Calculated properties

formula  space group  functional  result
Ba2PdAgSb2  #187  r2SCAN+rVV10  R(450 nm) 34 %; R(550 nm) 37 %; R(633 nm) 37 %; R(650 nm) 37 %
C11H12Cl2N2S2  #43  r2SCAN+rVV10  H–N nearest-neighbor distance 1.04 Å; C–H nearest-neighbor distance 1.08 Å; smallest carbon–carbon separation d_min 1.37 Å; C–S nearest-neighbor distance 1.73 Å; H–Cl nearest-neighbor distance 2.09 Å
Sr2Te2S5  P-1  r2SCAN+rVV10  Pugh ratio (K/G) 2.47; longitudinal sound velocity 3.55 km s⁻¹; transverse elastic wave velocity vt 1.82 km s⁻¹; Debye sound velocity vD 2.04 km s⁻¹; Debye characteristic temperature 201 K; κL,min 0.44 W/m·K
Ni4Au2Sn7  #12  r2SCAN meta-GGA  shear modulus μ 45.7 GPa; Young's modulus (Y) 120 GPa; lateral contraction ratio ν 0.31; volumetric mass density 9.66 g/cm^3; bulk modulus (K) 104 GPa; universal anisotropy index (5G_V/GR + KV/KR − 6) 0.13